First-principles data

tetragonal Na2CoP2O7, element: Na by DFT-r2SCAN → average Na binding energy 4.95 eV atom⁻¹, average voltage for full Na extraction 4.95 V, ΔV/V0 on Na insertion (V0 = volume of the Na-free host) -4.3 %, energy of the fully Na-extracted structure relative to competing phases 226 meV per atom, gravimetric energy density as a cathode for Na-ion batteries 951 Wh/kg
NaFeSiF7 (space group Imma, No. 74), element: Na by DFT-r2SCAN → average Na binding energy 3.71 eV atom⁻¹, average voltage for full Na extraction 3.71 V, ΔV/V0 on Na insertion (V0 = volume of the Na-free host) 17.9 %, energy of the fully Na-extracted structure relative to competing phases 65 meV per atom, V_avg for complete Na removal 3.71 V
NaMnAsO4 (space group R-3, No. 148), element: Na by r²SCAN+U → average Na binding energy 4.03 eV atom⁻¹, average voltage for full Na extraction 4.03 V, ΔV/V0 on Na insertion (V0 = volume of the Na-free host) 35.7 %, energy of the fully Na-extracted structure relative to competing phases 180 meV per atom, energy above the convex hull with all sodium removed 180 meV per atom
NaMnB2O5 (space group C2/c), element: Na by r²SCAN+U → average Na binding energy 3.90 eV atom⁻¹, average voltage for full Na extraction 3.90 V, ΔV/V0 on Na insertion (V0 = volume of the Na-free host) 15.6 %, energy of the fully Na-extracted structure relative to competing phases 83 meV per atom, V_avg for complete Na removal 3.90 V
Na2Co5O10 (space group P-1, No. 2), element: Na by r²SCAN+U → average Na binding energy 4.41 eV atom⁻¹, average voltage for full Na extraction 4.41 V, ΔV/V0 on Na insertion (V0 = volume of the Na-free host) 20.8 %, energy of the fully Na-extracted structure relative to competing phases 187 meV per atom